Simulation summary

We ran OFR2 on FeCo₂ (space group I4/mmm, #139) and found that its enthalpy of formation is -0.06 eV per atom. We ran r2SCAN+rVV10 on Ca₃Pt₂ (space group R3̄, #148) and found that its enthalpy of formation is -0.88 eV per atom. We ran r2SCAN+rVV10 on MgZnS₂ (space group P4̄m2, #115) and found that its enthalpy of formation is -1.30 eV per atom. When TaRh5Ga4 (space group P4/mmm) is calculated with r2SCAN, the enthalpy of formation is -0.71 eV per atom. We ran r2SCAN on Y₃Mg₂Cd (space group P3̄m1, #164) and found that its enthalpy of formation is -0.21 eV per atom. We ran r2SCAN on Ir₄AgB₃ (space group Pmmm, #47) and found that its enthalpy of formation is -0.20 eV per atom. When ZrGe16Si15S48 (space group P1) is calculated with r2SCAN+D4, the enthalpy of formation is -0.57 eV per atom. Measurements on Ni3Sn (P63/mmc) find a formation enthalpy of -97.3 kJ/mol (298 K). When Ni3Sn (space group P63/mmc) is calculated with PBEsol, the enthalpy of formation is -0.22 eV per atom. When PbSbO₂I (space group Cmcm, #63) is calculated with HSE06+D3, the enthalpy of formation is -1.14 eV per atom. We ran B3LYP on PbZn₁₅Be₁₆Se₃₂ (space group I4̄, #82) and found that its enthalpy of formation is -0.92 eV per atom. Experimentally, TlI (Cmcm) has a formation enthalpy of -29.7 kcal/mol, or -0.644 eV/atom (298 K). When TlI (space group Fm-3m) is calculated with r2SCAN+rVV10, the enthalpy of formation is -0.71 eV per atom. We ran HSE06+D3 on YSc₁₅In₁₆S₄₈ (space group P1, #1) and found that its enthalpy of formation is -1.43 eV per atom. We ran r2SCAN+U on MgMo₂O₂(PO₄)₂ (space group P1, #1) and found that its enthalpy of formation is -2.42 eV per atom. When RhIn3 (space group P42/mnm) is calculated with r2SCAN, the enthalpy of formation is -0.39 eV per atom. We ran r2SCAN on Ba6Ru3O14 (space group P3) and found that its enthalpy of formation is -2.13 eV per atom. When BaSm₂O₄ (space group Pnma, #62) is calculated with r2SCAN+rVV10, the enthalpy of formation is -3.54 eV per atom.